1. unsupported 5-cation-layer Hf0.5Zr0.5O2 (001) slab cleaved from the monoclinic P21/c phase, plane-by-plane Hf/Zr ordering, uncovered surfaces: HSE06 on r²SCAN+rVV10 geometries (remark: not checked against measurements) specific surface energy (mean of both faces) 1.5 J m⁻², relative energy ΔE referenced to monoclinic P21/c bulk 510.1 meV per cation, parent-crystal ΔE vs. bulk monoclinic (P21/c) 0.1 meV per cation, unsigned vacuum potential jump ΔV_vac between opposite faces 0.06 eV
2. t-ZrO2 (110) slab in vacuum (P42/nmc, 6 cation layers), planes indexed in a 3.6 × 3.6 × 5.2 Å lattice, (2×1) surface mesh, bare surfaces, constrained to retain its symmetry: PBEsol on r²SCAN+rVV10 geometries (remark: not checked against measurements; keeps its phase only while its symmetry is held) specific surface energy (mean of both faces) 1.7 J m⁻², relative energy ΔE referenced to monoclinic P21/c bulk 533.1 meV per cation, unsigned vacuum potential jump ΔV_vac between opposite faces 0.00 eV
3. unsupported 7-cation-layer HfO2 (-101) slab cleaved from the monoclinic P21/c phase, uncovered surfaces: r²SCAN+rVV10 (remark: not checked against measurements) specific surface energy (mean of both faces) 1.8 J m⁻², relative energy ΔE referenced to monoclinic P21/c bulk 571.6 meV per cation, unsigned vacuum potential jump ΔV_vac between opposite faces 0.00 eV